Simulation summary

At the r2SCAN+rVV10 level, Bi2Sr2O4Se (I4/mmm) shows a net magnetic moment of 0.00 μB/atom.
According to r²SCAN, Mo3UY23LaO48 (P1) has a density of 5.53 g/cm³ and a cohesive energy of 6.99 eV/atom.
According to r²SCAN, NaSc6SiBr12 (R-3) has a largest atomic moment of 0.26 μB, a magnetisation of 0.00 T and a lead of parallel spins over the best other order of -10 meV per magnetic atom.
According to r²SCAN, Pa2Pt2Y2Ce7O24 (Cm) has a formation energy of -3.44 eV/atom.
At the r2SCAN+rVV10 level, Pb3Ti2O7 (Cmc21) shows a shear modulus of 15 GPa and a Young's modulus of 43 GPa.
According to r²SCAN, CaBi2Se4 (Imma) has a net magnetic moment of 0.00 μB/atom.
According to r²SCAN, GeW2Si3O14 (P2) has a share of the equilibrium shape on its main form of face of 76 %.
According to r²SCAN, the In16Ni16Pr6CaNa(001) surface (C2/m) has an adsorption energy of whole CO in r2SCAN of -1.49 eV.
According to r2SCAN+rVV10, Ta4AlTe4 (Pbam) has a shear modulus of 18 GPa and a Young's modulus of 45 GPa.
According to r²SCAN, Be2AsBr (I-42d) has a shear modulus of 26 GPa and a Young's modulus of 66 GPa.
At the r²SCAN level, YBi(BO3)2 (Pmn21) shows a density of 6.14 g/cm³, an energy above competing phases of 60 meV/atom and a cohesive energy of 6.20 eV/atom.
At the r²SCAN level, TaAcO4 (P2/c) shows a net magnetic moment of 0.00 μB/atom.
At the HSE06 level, InAsO4 (Pbcn) shows a calculated band gap of 3.53 eV.
According to r²SCAN, TcY7Si8O28 (P1) has a density of 4.13 g/cm³, an energy above competing phases of 54 meV/atom and a cohesive energy of 6.76 eV/atom.
At the the study of a defect in HSE06 (with r2SCAN+rVV10's lattice and size correction) level, Br on S's site in CaSiS3 (C2/c) shows a Br's donor level below the conduction-band bottom, by HSE06 of 1.16 eV, a defect's acceptor level by HSE06, above the valence-band top of 2.50 eV and a defect's deepest level by HSE06, from the nearer band edge of 1.16 eV.
According to r²SCAN, MoMgN2 (P-6m2) has a density of 6.35 g/cm³, an energy above competing phases of 21 meV/atom and a cohesive energy of 5.27 eV/atom.